Simulation summary

Formula	Symmetry	Functional	Result
Cs2KCoCl6	Immm	r²SCAN+U+rVV10	mean phonon frequency (Cs) 46 cm-1; mean phonon frequency (K) 149 cm-1; mean phonon frequency (Co) 187 cm-1; mean phonon frequency (Cl) 144 cm-1
barium lithium hydride	#221	DFT (r2SCAN)	mean phonon frequency (Li) 343 cm-1; mean phonon frequency (Ba) 92 cm-1; mean phonon frequency (H) 783 cm-1